{"compound": "amorphous In-Ga mixed oxide with a molar In-to-Ga ratio of 1:1", "system": "hydroxyl's O at interstitial H (charge -1; with two electrons trapped on metals)", "method": "HSE06 on r²SCAN geometries", "remark": "such values missed their lab check; a learned potential made the glass; some sites may ionize in a larger cell; some sites aren't minima in HSE06; most sites include a lasting rearrangement of the glass; most sites are probably less stable than at charge +1", "size of the quadrupole coupling C_Q of ¹⁷O (mean over 32 sites) [MHz]": 5.36, "size of the quadrupole coupling C_Q of ¹⁷O (lowest of 32 sites) [MHz]": 3.10, "size of the quadrupole coupling C_Q of ¹⁷O (highest of 32 sites) [MHz]": 7.09, "scatter (1σ) of the size of the quadrupole coupling C_Q of ¹⁷O (over 32 sites) [MHz]": 1.04, "size of the quadrupole coupling C_Q of ¹⁷O (mean over the 3 sites where it's bonded to 2 Ga) [MHz]": 6.14, "size of the quadrupole coupling C_Q of ¹⁷O (mean over the 9 sites where it's bonded to 2 In and 1 Ga) [MHz]": 5.26}
{"compound": "TiC", "space_group": "Fm-3m", "system": "dissolved Rh, rich limits set by the pure elements or spontaneous vacancies, ignoring other compounds", "method": "PBEsol on r²SCAN geometries", "remark": "the same calculation in r2SCAN missed its lab check; this route is in doubt", "equilibrium activation energy of diffusion by Ti vacancies, from its most stable site (Ti-rich) [eV]": 9.24, "equilibrium activation energy of diffusion by Ti vacancies, from its most stable site (C-rich) [eV]": 8.57}
{"compound": "amorphous In-Zn oxide (In:Zn = 1:5)", "system": "Zn atom (bonded to 4 O; to 5 O without the defect; 2.52 Å from the defect) at interstitial H (charge -1; as a hydroxyl; nearest metals Zn at 2.0 Å, Zn at 2.3 Å, Zn at 2.5 Å, Zn at 2.5 Å and Zn at 2.8 Å)", "method": "DFT-r2SCAN", "remark": "such values missed their lab check; a learned potential made the glass; it may ionize in a larger cell; metals trap two of the electrons, and in HSE06 such forms are almost never as stable as charge +1", "quadrupole coupling C_Q of ⁶⁷Zn [MHz]": 22.8, "field-gradient asymmetry η": 0.70}
{"compound": "Mo", "space_group": "Im-3m", "system": "Ru replacing Mo at a ⟨100⟩ dislocation of edge character, b = ⟨100⟩, ξ ∥ ⟨011⟩, (011) glide plane, defect repeated periodically every 8.9 Å along the line", "method": "DFT-PBEsol", "remark": "the same calculation in r2SCAN missed its lab check in other metals", "binding energy to the dislocation (positive if they attract) [eV]": 1.19}
{"compound": "intergranular diffusion of Mo along the Σ5 (210)[001] symmetrical tilt boundary in fcc Rh", "method": "RPBE", "remark": "the same calculation in r2SCAN missed its lab check", "energy of the substitutional Mo above the most stable state of Mo there [eV]": 0.00, "energy of the pair of substitutional Mo and a vacancy on Rh sites above the most stable state of Mo there [eV]": 0.97, "energy of the Mo interstitial or interstitialcy above the most stable state of Mo there [eV]": 1.05}
{"compound": "otherwise H-covered Si(111)", "system": "band of the Si-Si stretch of SiH3 bonded to Si (mixed with the motion of the slab's own bonds; 2 modes per cell) at the reacting site after the step Si2H6(g) → SiH3* + SiH3* (at two neighbouring top atoms (bare Si and bare Si)), 1.2 nm² cell", "method": "r²SCAN+rVV10", "remark": "the product may have lower forms", "harmonic wavenumber (intensity-weighted mean) [cm-1]": 455, "harmonic wavenumber with D in place of H [cm-1]": 445}
{"compound": "N replacing O near the interface of an amorphous HfO2 layer on amorphous InGaZn4O7", "system": "d = 0.7 Å from interface 2 into a-HfO2, local coordination 3 × Hf", "method": "DFT-r2SCAN", "remark": "one site in one model; includes a wider rearrangement of the stack; not converged with the cell's size; the same calculation in HSE06 missed its lab check", "effective correlation energy U (charge +1) [eV]": 0.44}
{"compound": "a-InGaZnO (In:Ga:Zn = 10:1:1)", "system": "O atom (bonded to 4 In at 2.12 to 2.24 Å) (the higher in coupling of 2 such), undefected host, quenched structure no. 5", "method": "DFT-r2SCAN", "remark": "such values missed their lab check; a learned potential made the glass", "quadrupole coupling C_Q of ¹⁷O [MHz]": 1.76, "field-gradient asymmetry η": 0.39}